DFT results

Ti-doped β-Ga$_2$O$_3$ (C2/m, 8.33% of Ga sites substituted, 3.2×10²¹ cm⁻³), periodic array of neutral dopants, site beside 6 O, at the undoped r2SCAN lattice, no spin-orbit coupling by LAK on r²SCAN geometries (remark: not checked against measurements) -> mean energy of the lowest majority-spin Ti d level in the conduction band (above the valence band edge) 3.49 eV, bottom of the lowest majority-spin Ti d level in the conduction band (above the valence band edge) 3.39 eV, top of the lowest majority-spin Ti d level in the conduction band (above the valence band edge) 3.56 eV, electron filling of the lowest-lying majority-spin titanium d level within the conduction band 100 %, share on Ti of the lowest majority-spin Ti d level in the conduction band 89 %